Computed values

A neutral W vacancy (site 4 of 4) in TaW (P-1) (32-atom cell, W-rich) was studied in r2SCAN, where its formation energy equals 4.62 eV.
A neutral C vacancy (site 3 of 3) in GaSi3C3N (Pm) (32-atom cell, from the pure elements) was studied in HSE06 (remark: doubtful: it includes the strain energy of another functional's geometry), where its formation energy equals 5.24 eV.
Within PBEsol, a Sn_{Ge}^{0} center (site 1 of 2) in ordered La4Ge2.5Sn0.5 (I-4, tetragonal) (pure-element reservoirs, 28-atom supercell) is found to have a formation energy of 0.22 eV.
An Ar_{i}^{0} center in MgZnGa (C2/m, monoclinic) (pure-element reservoirs, 24-atom supercell) was studied in HSE06 (remark: doubtful: it includes the strain energy of another functional's geometry), where its formation energy equals 4.44 eV.
Within LDA, a neutral Al vacancy in Cr6AlP (Pm-3) (32-atom cell, from the pure elements) (remark: doubtful: it includes the strain energy of another functional's geometry) is found to have a formation energy of 3.19 eV.
A neutral Zn vacancy (8-fold site) in Mg5CuZn4 (P4/mmm) (40-atom cell, from the pure elements) was studied in r2SCAN, where its formation energy equals 0.40 eV.
A Pd_{Cu}^{0} center in Pd2CuIn (I4/mmm, tetragonal) (pure-element reservoirs, 32-atom supercell) was studied in HSE06 (remark: doubtful: it includes the strain energy of another functional's geometry), where its formation energy equals -0.35 eV.
An In_{i}^{0} center in ordered In0.875Al0.125Sb (Amm2, orthorhombic) (pure-element reservoirs, 32-atom supercell) was studied in SevenNet-0 (machine-learned potential), where its formation energy equals 1.15 eV.
A neutral Ca-on-Y antisite in SrCa2YPt (P4/mmm) (30-atom cell, from the pure elements) was studied in r²SCAN+D3(BJ)-ATM (remark: doubtful: it includes the strain energy of another functional's geometry), where its formation energy equals -0.01 eV.
A V_{Ti}^{0} center in Ti2TaB6 (P-31m, trigonal) (pure-element reservoirs, 54-atom supercell) was studied in r2SCAN, where its formation energy equals 3.55 eV.
A F_{i}^{0} center in Ga6P3As2Sb (Pm, monoclinic) (pure-element reservoirs, 24-atom supercell) was studied in LDA (remark: doubtful: it includes the strain energy of another functional's geometry), where its formation energy equals -2.36 eV.
A V_{Nb}^{0} center in NbRhAu (I4mm, tetragonal) (pure-element reservoirs, 27-atom supercell) was studied in PBEsol, where its formation energy equals 2.49 eV.
A V_{Ge}^{0} center (site 1 of 2) in YIr4Ge6 (I-42m, tetragonal) (pure-element reservoirs, 33-atom supercell) was studied in r2SCAN (remark: doubtful), where its formation energy equals 0.55 eV.
A neutral Te vacancy (next to 4 Ga and 2 In) in In2GaTe2Se (I4mm) (30-atom cell, from the pure elements) was studied in MS1 (remark: doubtful: it includes the strain energy of another functional's geometry), where its formation energy equals 0.63 eV.
Within HSE06, a V_{P}^{0} center (next to 4 In) in In3GaP3As (Amm2, orthorhombic) (pure-element reservoirs, 32-atom supercell) (remark: doubtful: it includes the strain energy of another functional's geometry) is found to have a formation energy of 2.71 eV.
A Pd_{Mg}^{0} center (site 1 of 3) in Mg2Pd3Sb (P-3m1, trigonal) (pure-element reservoirs, 36-atom supercell) was studied in PBEsol, where its formation energy equals 0.91 eV.